{"compound": "ReO3F", "space_group": "P2/c", "method": "r2SCAN+rVV10", "electron effective mass me* at 3° from a [m_e]": 2.4, "electron m* at 3° relative to the a–b plane normal [m_e]": 5.8, "electron effective mass along b [m_e]": 7.9}
{"compound": "Ti2NbBi", "space_group": "P4/mmm", "method": "r²SCAN", "ε″ (interband, 0.5 eV)": 46, "ε″ (interband, 0.75 eV)": 43, "ε″ (interband, 1 eV)": 37, "ε″ (interband, 1.25 eV)": 35, "ε″ (interband, 1.5 eV)": 36, "ε″ (interband, 2 eV)": 26}